According to SevenNet-0 (machine-learned potential), a neutral rubidium monovacancy in Cl5 F1 Rb2 Re1 [#107] (36-atom supercell, referenced to the pure elements) (remark: doubtful: the cell's symmetry or starting geometry may have kept it from a lower structure) has a defect formation enthalpy ΔH_f of 3.26 eV. At the rev-vdW-DF2 level, Nb3 Te2 [#69] shows a computed bandgap of 0.00 eV.